Calculated properties

HSE06 on r²SCAN+rVV10 geometries run on stack of α-In2Se3 (fourfold side down), α-In2Se3 (fourfold side down) and α-In2Se3 (fourfold side up) (bottom to top) in AbBcA BaAcB AcBbA stacking, sites lettered from the bottom, anions in capitals (remark: not checked against measurements) finished: mean electrostatic potential at layer 2's atoms minus layer 1's (from the bottom) = -1340.5 mV, mean electrostatic potential at layer 3's atoms minus layer 2's (from the bottom) = -14.3 mV
PBEsol (partly with r²SCAN force constants) + T-matrix and Boltzmann transport run on BN (space group F-43m), interstitial As, charge +3, no free-carrier scattering, 1e20 defects/cm³ (remark: the same calculation in r2SCAN missed its lab check on dopants that give free carriers; the defect's scattering is probably a little low) finished: mean phonon-defect scattering rate from the force-constant change alone (3 THz) = 1.4 ns⁻¹, mean phonon-defect scattering rate from the force-constant change alone (4 THz) = 4.9 ns⁻¹, mean phonon-defect scattering rate from the force-constant change alone (6 THz) = 40 ns⁻¹, mean phonon-defect scattering rate from the force-constant change alone (8 THz) = 250 ns⁻¹, mean phonon-defect scattering rate from the force-constant change alone (12 THz) = 250 ns⁻¹, mean phonon-defect scattering rate from the force-constant change alone (16 THz) = 160 ns⁻¹
RPBE at r²SCAN's lattice run on Si, pair made of Sn at a substitutional site and the N interstitial, charge 0, Cs symmetry, local vibrational mode: the highest of 3 finished: harmonic wavenumber (64-site cell, one k-point) = 907 cm-1
DFT (LDA) run on AbBcBbA BcCaCcB-stacked bilayer MoSi2N4 with parallel layer orientation, sites lettered from the bottom, anions in capitals, in an applied vertical field D/ε0, positive upward, atoms held fixed, steps are vacuum above minus below, without the applied field's own drop (remark: not checked against measurements) finished: electrostatic potential step at -2 V/nm = -2964.1 mV, electrostatic potential step at -1 V/nm = -1414.1 mV, electrostatic potential step at -0.4 V/nm = -484.2 mV, electrostatic potential step at 0 V/nm = 135.8 mV, electrostatic potential step at 0.4 V/nm = 755.8 mV, electrostatic potential step at 1 V/nm = 1686.0 mV
r²SCAN+rVV10 run on amorphous Si3N4 with 4.3 NH2 and 4.3 NH per nm², tetrakis(tert-butoxo)hafnium adsorbed on a full inhibitor layer of acetic acid (bound by AcOH + NH2* → C2H3O2* + NH3; 4.3 per nm²), less one molecule per cell,, 1.16 nm² cell (remark: crowded by its periodic images; one patch of a glass that a learned potential made; the slab has a lower form) finished: shortest distance from the molecule's Hf to an inhibitor's O = 2.31 Å, height of the precursor's Hf above the undisturbed layer's top heavy atom = 2.0 Å, net Bader charge of the adsorbed molecule = 0.00 e
optB88-vdW//rev-vdW-DF2 run on reaction CHC* → CH* + C* on Ni/Si-terminated NiSi(010) (axes b < a < c) (remark: the same calculation in rev-vdW-DF2 missed its lab check; the saddle has no imaginary mode on a rigid slab; the barrier may be too low, as DFT didn't follow the whole path) finished: activation barrier from the adsorbed reactant = 0.85 eV
r²SCAN with half a core hole run on amorphous InGaZnO4 (cooled at 3 K/ps), O atom (neighbours Zn at 1.97 Å (which has 4 O), In at 2.08 Å (5 O), In at 2.17 Å (6 O)), defect-free, quenched sample 1, 1 eV broadening, energy scale calibrated to ZnO's measured peak (remark: not checked against measurements; a learned potential made the glass) finished: peak cross-section of the O K-edge absorption (1st of 2 peaks) = 1.15 Mb, peak cross-section of the O K-edge absorption (2nd of 2 peaks) = 0.94 Mb
ωB97X-D3(BJ) run on gaseous SiMe2(OSiMe3), name: dimethyl(trimethylsiloxo)silicon finished: Hirshfeld charge on the central Si atom = 0.33 e, Hirshfeld charge on each methyl ligand = -0.08 e, Hirshfeld charge on the trimethylsiloxo ligand = -0.17 e, Hirshfeld spin population on the central Si atom = 0.72, Hirshfeld spin population on each methyl ligand = 0.09, Hirshfeld spin population on the trimethylsiloxo ligand = 0.09
B2GP-PLYP-D3(BJ)//ωB97X-D3(BJ) run on polar dissociation of an isolated RhI3 molecule by electron impact to isomerized RhI2⁺ and I⁻ (remark: not checked against measurements; a ground state's spin is unsure) finished: thermochemical threshold energy at 0 K = 7.95 eV
optB88-vdW//rev-vdW-DF2 run on reaction AlH3(N(CH3)3)(g) + IrF6(g) → Ir(s) + AlF3(g) + N(CH3)3(g) + 3 HF(g) (remark: this method missed its lab check, putting depositions too far uphill) finished: electronic reaction energy = -9.43 eV, reaction free energy with each gas at 1 bar (200 °C) = -11.38 eV, reaction free energy with each gas at 1 bar (300 °C) = -11.81 eV, reaction free energy with each gas at 1 bar (400 °C) = -12.23 eV
scalar-relativistic Hartree-Fock run on two-atom system of uncharged N and Pb in free space, lowest electronic state found, relative to the separate atoms (remark: not checked against measurements; lacks spin-orbit coupling, which matters here) finished: interaction energy (0.8 Å apart) = 187.2 eV, interaction energy (0.9 Å apart) = 117.9 eV, interaction energy (1 Å apart) = 75.43 eV, interaction energy (1.1 Å apart) = 48.30 eV, interaction energy (1.2 Å apart) = 30.69 eV, interaction energy (1.3 Å apart) = 19.25 eV
TASK on r²SCAN geometries run on Ge (Fd-3m) with P on 1.56% of the Ge sites (6.8×10²⁰ cm⁻³), periodic array of neutral dopants, at the undoped r2SCAN lattice, no spin-orbit coupling, conduction band edge taken at L (remark: the same calculation in HSE06 missed its lab check; the sampled k-points may miss some valleys) finished: rise of the absorption edge (undoped host with as many electrons in jellium) = 0.530 eV, optical effective mass (undoped host with as many electrons in jellium) = 0.166 m_e, unscreened plasma energy (undoped host with as many electrons in jellium) = 2.38 eV